We ran rev-vdW-DF2 on NH2 on clean Ni(100) (coverage 1.04 per nm², intact) and found that its shortest bond from adsorbate N to surface Ni is 1.90 Å.